Simulation summary

compound & space group & system & experiment & theory & remark & result \\
\hline
Sn5Si3 & P-43m & - & - & MS2 & doubtful: it includes the strain energy of another functional's geometry & enthalpy of mixing ΔH$_{mix}$ with respect to pure Fd$\bar{3}$m silicon and Fd$\bar{3}$m tin 175.8 meV/atom \\
wurtzite AlAs(10$\bar{1}$0) surface & - & 10.4 Å film & AlAs (zincblende, F-43m): electron affinity = 3.5 eV (298 K) & HSE06@PBE & - & electron affinity χ 3.52 eV \\
ordered CdTe$_{0.5}$Se$_{0.5}$ & P$\bar{4}$m2, #115 & - & - & PET-MAD-S 1.6+D3(BJ) (machine-learned potential) & - & bulk modulus K 44 GPa \\
4H-SiC & P6$_{3}$mc, #186 & Ga-for-Si substitution (site 2 of 2), 1 in 16 & - & PET-MAD-S 1.6 (machine-learned potential) & - & substitutional energy 1.96 eV \\
nadorite (PbSbO$_{2}$Cl) & - & - & - & HSE06 & - & computed largest energy gap near the Fermi level 2.864 eV; computed electronic gap between occupied and empty levels 2.864 eV \\
GaBAsSb & R3m, #160 & neutral vacancy on the As sublattice, 28-atom cell, from the pure elements & - & PBE & doubtful: it includes the strain energy of another functional's geometry & E$_{f}$ 2.11 eV \\
ZrAgZnC$_{2}$ & I$\bar{4}$m2, #119 & - & - & revPBE & - & density of states N(E) averaged over approximately E$_{F}$ ± 0.2 eV 0.435 states/eV per atom \\
Ga$_{2}$Al$_{3}$As$_{4}$Sb(11$\bar{2}$0) surface & R3m, #160 & 8.2 Å film & - & PBEsol & - & average nearest-neighbor distance 2.461 Å; vertical distance between the film's topmost and bottommost nuclei 7.273 Å; shortest nearest-neighbor distance 2.431 Å \\
Ta$_{3}$VO$_{10}$ & Pm, #6 & N-for-O substitution (site 6 of 10), 5% N & - & WC & - & net spin magnetisation per cell 1 μ_B; largest local magnetic moment (spin contribution) 0.781 μ_B \\
half-Heusler ZrNiSn(1 1 0) surface & F$\bar{4}$3m, #216 & 8.6 Å film & - & PBEsol & - & average nearest-neighbor distance 2.529 Å; vertical distance between the film's topmost and bottommost nuclei 6.710 Å; shortest nearest-neighbor distance 2.470 Å \\
Pt$_{2}$Al$_{3}$ & P$\bar{3}$m1, #164 & neutral interstitial H atom, 30-atom cell, Al-rich & - & PET-MAD-S 1.6 (machine-learned potential) & - & E$_{f}$ 0.68 eV \\
HfZrGe2O8 & C222 & - & - & SevenNet-0 (machine-learned potential) & - & Hill shear modulus 51.00 GPa; Hill-averaged Young's modulus 138.8 GPa \\
ZrO$_{2}$(1 0 0) surface & P4$_{2}$/nmc, #137 & 9.0 Å film & bulk ZrO2 (tetragonal, P42/nmc): band gap = 5.8 eV & HSE06@PBE & - & computed VBM–CBM gap 4.89 eV \\
Ru$_{3}$RhCo$_{2}$Al$_{6}$(1 0 0) surface & P2/m, #10 & 18.6 Å film & - & r2SCAN & - & computed VBM–CBM gap 0.00 eV \\
HfC & - & film with its surfaces parallel to the (001) planes, about 12 Å thick, with Zr for the outermost Hf & - & PBE & - & average nearest-neighbor distance 2.291 Å; geometric thickness (center to center of the outermost atoms) 9.330 Å; distance from a substituted site to the nearest host atom in the film 2.254 Å \\
WIrO$_{4}$ & P$\bar{4}$2$_{1}$m, #113 & - & - & PW91 & - & density of states N(E) averaged over approximately E$_{F}$ ± 0.4 eV 0.454 states/eV per atom \\
Ga-I(0 0 1) surface & - & 13.4 Å film & Ga (Cmce): mean surface energy = 0.77 J/m² (293 K) & PBEsol & - & surface energy per unit area 0.74 J/m² \\
Ga$_{8}$As$_{7}$S & Cm, #8 & close pair & - & PBE & doubtful: it includes the strain energy of another functional's geometry & binding energy E$_{b}$ of the defect pair (negative for attraction) 0.042 eV \\
VS2 & P-3m1 & - & - & PBE+D3(BJ) & - & ΔE$_{f}$ -1.00 eV per atom \\
CrB-type CaSi & Cmcm, #63 & neutral interstitial O atom, 32-atom cell & - & PBEsol & - & density of states N(E) averaged over approximately E$_{F}$ ± 0.4 eV 0.391 states/eV per atom \\
B1 MgSe & - & - & formation enthalpy = -272.3 kJ/mol (rocksalt, 298 K) & SCAN & doubtful: it includes the strain energy of another functional's geometry & ΔE$_{f}$ -1.43 eV per atom \\
ordered Cs$_{0.25}$Rb$_{0.75}$H & Pm$\bar{3}$m, #221 & - & - & PBE & - & electron effective mass 0.48 mₑ \\
Ca$_{3}$SSe$_{2}$(11$\bar{2}$0) surface & P$\bar{6}$m2, #187 & 10.2 Å film & - & r²SCAN+rVV10 & doubtful: it includes the strain energy of another functional's geometry & surface energy per unit area 0.94 J/m² \\
TiPdGe & P-62m & - & - & PBE & - & density of states N(E) averaged over approximately E$_{F}$ ± 0.2 eV 0.472 states/eV per atom \\